Calculated properties

Calculations on intermetallic ZrCoSn (space group P$\bar{6}$2m, hexagonal) with DFT (r2SCAN) yield an energy of formation of -0.43 eV per atom.
Calculations on intermetallic PdCuSn$_6$ (space group R$\bar{3}$, rhombohedral) with DFT (r2SCAN) yield a density of 7.680 g/cm³, a mean distance to the nearest neighbour of 2.646 Å, a lattice constant a of 6.410 Å, a lattice constant c of 16.08 Å and a mean distance from the Cu site to its 6 nearest neighbours of 2.640 Å.